compound	system	method	remark	initial-state energy (molecule next to the bond) referenced to the free gas and the bare glass [eV]
amorphous Nb2O5	reaction Nb-O + NH3 → Nb-NH2 + H-O of one molecule with one Nb-O bond, at one 1.84 Å bond picked for a low transition state, with the attacked Nb bonded to 5 O, and the leaving O to 2 Nb at an angle of 132° to the bond	rev-vdW-DF2 on r2SCAN+rVV10 geometries	not checked against measurements; a learned potential made the glass; other bonds change too; the search is unsure in glasses with a metal	-1.28
a-SiO_x with x = 1.75 (simulation cell: Si40O70)	reaction Si-O + H2 → Si-H + H-O of one molecule with one Si-O bond, attack at the Si of one SiO4 unit, 1.62 Å bond taken as typical, leaving O shared by 2 Si with a bridging angle of 125°	PBE0-D3(BJ) on r2SCAN+rVV10 geometries	not checked against measurements; the glass is a bond-switching model	0.37
ZrO2 in non-crystalline form	reaction Zr-O + CH3OH → Zr-OCH3 + H-O of one molecule with one Zr-O bond, for one 2.02 Å Zr–O bond chosen for its low-energy transition state, attacked Zr coordinated by 6 O, leaving O by 3 Zr, Zr–O–Zr angles 130° and 132° to that bond	PBE0-D3(BJ) on r2SCAN+rVV10 geometries	not checked against measurements; a learned potential made the glass; other bonds change too; the search is unsure in glasses with a metal	0.37
amorphous SiOCN with 11% H (modelled as Si40O40N18C10H14)	reaction Si-C + H2S → Si-SH + H-C of one molecule with one Si-C bond, at one 1.86 Å bond picked as typical, with the attacked Si bonded to 2 O, 1 N and 1 C, and the leaving C to 2 H and 2 Si at angles of 109°, 110° and 112° to the bond	PBE0-D3(BJ) on r2SCAN+rVV10 geometries	not checked against measurements; the glass is a bond-switching model	-0.67
amorphous Hf2Si2O5N2	reaction Si-N + H2 → Si-H + H-N of one molecule with one Si-N bond, at one 1.78 Å bond picked for a low product, with the attacked Si bonded to 3 O and 1 N, and the leaving N to 3 Si at angles of 116° and 120° to the bond	PBE0-D3(BJ) on r2SCAN+rVV10 geometries	not checked against measurements; a learned potential made the glass; the search is unsure in glasses with a metal	0.26